Simulation summary

According to r2SCAN+rVV10, the reaction O-HfI3* + H → O-HfI2* + HI (ligand's removal by a hydrogen atom; following O-H* + HfI4 → O-HfI3* + HI; the grafted Hf is bonded to one O and one OH of the surface) on α-cristobalite SiO2(101) with 4.9 single silanols per nm² (1.63 nm² cell) (remark: not checked against measurements) has an adsorption energy before reaction (negative if bound) of -0.04 eV, a reaction energy (from the separated reactants to the separated products) of 0.53 eV, a reaction energy (from the separated reactants to the adsorbed products, before desorption) of -0.27 eV and a desorption energy of the gaseous product of 0.80 eV.

According to r2SCAN+rVV10, the reaction SbH3(g) → SbH2* + H* (dissociative adsorption; SbH2 goes to the Si atom and H to the Ge atom) at the two atoms of one dimer (bare Si and bare Ge) on bare Si(001)-2×1 surface (in-plane supercell area 2.36 nm²) (remark: not checked against measurements) has an adsorption energy before reaction (negative if bound) of -1.02 eV and a reaction energy (from the separated reactants to the product) of -2.24 eV.

At the HSE06-D3(BJ)//r2SCAN+rVV10 with a ωB97M-V cluster correction level, the reaction SbH3(g) → SbH2* + H* (dissociative adsorption) at two bonded surface atoms (bare Si and bare Si) on otherwise H-terminated Si(110) (in-plane supercell area 1.25 nm²) (remark: not checked against measurements) shows an adsorption energy before reaction (negative if bound) of -0.58 eV and a reaction energy (from the separated reactants to the product) of -2.86 eV.